{"formula": "Mg3PBr3", "sg": "Pm", "case": "on the lattice of Mg3PCl3", "xc": "PBEsol", "min. optical phonon freq. at Γ (imag. as negative) [cm⁻¹]": 37.43, "mean electronic dielectric constant ε_∞": 4.070, "directionally averaged long-wavelength refractive index": 2.018}
{"formula": "LiYNiSi", "sg": "F-43m", "xc": "MACE-MPA-0 (machine-learned potential)", "aggregate compressional wave velocity V_P [km s⁻¹]": 6.024, "aggregate shear-wave velocity V_S [km s⁻¹]": 3.417, "Θ_D (elastic) [K]": 455.5}
{"formula": "AgIn4AlSe8", "sg": "P-42m", "xc": "HSE06", "ΔH_f [eV/atom]": -0.68}
{"formula": "KInS3", "sg": "Cmc21", "xc": "r2SCAN", "remark": "without LO-TO splitting", "ω_max(Γ) [cm⁻¹]": 458}